Calculated properties

compound	symmetry	system	functional	remark	result
ordered Hg0.25Zn0.75S0.75Te0.25	Cm, #8	Li_Hg defect, site fraction 1/4	DD-r2SCANH	doubtful	net spin moment of the cell 0.000 μB; largest spin moment on one atom 0.158 μB
ordered Ta1.5Nb0.5O5	Cm, #8	N_O defect (site 8 of 8), 10% N-doped	LAK	-	net spin moment of the cell 1 μB; largest spin moment on one atom 0.563 μB
Cd2SnO4	Pbam	Co substituting for Sn, 1 in 4	PBEsol	-	net spin moment of the cell 1 μB; largest spin moment on one atom 0.698 μB
CaCr2HfO6	R3, #146	Mn_Cr defect (site 1 of 2), site fraction 1/8	PBEsol	-	net spin moment of the cell 1 μB; largest spin moment on one atom 3.152 μB
ordered Mg0.25Hg0.125Zn0.625S	P3m1, #156	Sb_S defect (site 3 of 8), site fraction 1/24	PBEsol+D3	doubtful: the moment doesn't fit the electron count, so bands are partly filled on this k-mesh	net spin moment of the cell 0.715 μB; largest spin moment on one atom 0.312 μB
Cd2Zn2Se3Te	Pm	Tl substituting for Cd (next to 4 Se), 12.5% Tl	PBEsol	-	net spin moment of the cell 0.926 μB; largest spin moment on one atom 0.165 μB
RbK4CuO2Se	P4/mmm, #123	V_Cu (q = 0) defect, supercell size: 36 atoms	LDA+U	-	net spin moment of the cell 1 μB; largest spin moment on one atom 0.382 μB
MnSb4Se7	C2/m, #12	As_Se defect (next to 1 Mn and 3 Sb), site fraction 1/21	HSE06	not the ground state	net spin moment of the cell 14 μB; largest spin moment on one atom 4.472 μB
germanium(IV) sulfide	I-42d, #122	Ga_Ge defect, site fraction 1/16	r2SCAN	-	net spin moment of the cell 0.945 μB; largest spin moment on one atom 0.074 μB
K3F2Br	Immm, #71	Te_Br defect, site fraction 1/5	PBEsol	-	net spin moment of the cell 1 μB
RuCo2Ni3Al6	Pmm2, #25	Ru_Co (q = 0) defect (next to 8 Al, 3 Co and 3 Ni), supercell size: 24 atoms	PBEsol	doubtful	net spin moment of the cell 0.000 μB; largest spin moment on one atom 0.000 μB
scheelite-type lutetium orthovanadate	I4_1/a, #88	Ti_Lu defect, site fraction 1/4	r2SCAN+rVV10	-	net spin moment of the cell 1 μB; largest spin moment on one atom 0.713 μB
lithium monophosphide	P2_1/c, #14	Te_P defect (4-fold site), site fraction 1/32	r2SCAN	-	net spin moment of the cell 1 μB; largest spin moment on one atom 0.235 μB
SrHOI	C2/m, #12	V_H (q = 0) defect, supercell size: 32 atoms	N12	-	net spin moment of the cell 1.004 μB; largest spin moment on one atom 0.561 μB
ordered Mg0.5Zn0.5S0.25Te0.75	Pm, #6	V_Zn (q = 0) defect (site 2 of 2), supercell size: 32 atoms	HSE06	doubtful	net spin moment of the cell 2 μB
WMn4Al	F-43m, #216	Re_Mn defect, site fraction 1/16	PBEsol	doubtful	net spin moment of the cell 5.904 μB
BeCN2	I-42d, #122	Ge_N defect, site fraction 1/24	r2SCAN+rVV10	-	net spin moment of the cell 1 μB; largest spin moment on one atom 0.080 μB
V3NiO8	C2, #5	H_i (q = 0) defect, supercell size: 24 atoms	PBEsol	-	net spin moment of the cell 1.033 μB; largest spin moment on one atom 1.074 μB
LiFeCl4	I-4	Pb substituting for Li, 1 in 5	optB88-vdW+U	-	net spin moment of the cell 24 μB; largest spin moment on one atom 4.025 μB
CdGa2SiO6	P-3m1	neutral Cd vacancy, 40-atom cell	PBEsol	-	net spin moment of the cell 2 μB; largest spin moment on one atom 0.238 μB
BeAg2SiS4	I-4, #82	Sb_Si defect, site fraction 1/5	optB86b-vdW	-	net spin moment of the cell 0.967 μB; largest spin moment on one atom 0.114 μB
KFeO2	I-42d	Mn substituting for Fe, 1 in 8	PBEsol+U	-	net spin moment of the cell 1 μB; largest spin moment on one atom 4.066 μB
MnB2SnO6	R-3, #148	Sn_Mn (q = 0) defect, supercell size: 40 atoms	LDA	-	net spin moment of the cell 15 μB; largest spin moment on one atom 4.807 μB
Mg14MnGa	P-6m2, #187	Mn_Mg (q = 0) defect (next to 12 Mg), supercell size: 48 atoms	HSE06	-	net spin moment of the cell 17.76 μB; largest spin moment on one atom 4.638 μB
Mo3VSeTe7	P3m1, #156	As_Te defect (site 6 of 7), site fraction 1/21	r2SCAN	doubtful: the moment doesn't fit the electron count, so bands are partly filled on this k-mesh	net spin moment of the cell 3.058 μB; largest spin moment on one atom 1.150 μB
potassium pentavanadate	P31m, #157	P_O defect (site 1 of 4), site fraction 1/28	PBEsol	-	net spin moment of the cell 1 μB; largest spin moment on one atom 0.408 μB
ordered CsSrAs0.5Sb0.5	P4mm, #99	V_Cs (q = 0) defect (14-fold site), supercell size: 24 atoms	HSE06	-	net spin moment of the cell 1 μB; largest spin moment on one atom 0.145 μB
Ba2SnTe3	P-3m1, #164	V_Sn (q = 0) defect, supercell size: 24 atoms	PBEsol	-	net spin moment of the cell 1.94 μB; largest spin moment on one atom 0.134 μB
thortveitite (scandium disilicate)	C2/m, #12	Cu_Si defect, 16.7% Cu-doped	r2SCAN	-	net spin moment of the cell 2.999 μB; largest spin moment on one atom 1.102 μB
ordered GaP0.25As0.75	P3m1, #156	P_Ga (q = 0) defect (site 7 of 8), supercell size: 48 atoms	vdW-DF-C09	-	net spin moment of the cell 0.001 μB; largest spin moment on one atom 0.001 μB
chalcopyrite cadmium silicon arsenide	I-42d, #122	Ir_Si defect, site fraction 1/8	PBEsol	doubtful	net spin moment of the cell 0.379 μB; largest spin moment on one atom 0.119 μB
Sr2CoCuP2	P-6m2	neutral P vacancy (next to 3 Cu), 24-atom cell	r2SCAN+rVV10	doubtful	net spin moment of the cell 4.584 μB